{"compound": "In3P2Sb", "space_group": "P3m1", "method": "PET-OMat-S (machine-learned potential)", "volume per atom [Å3/atom]": 29.6}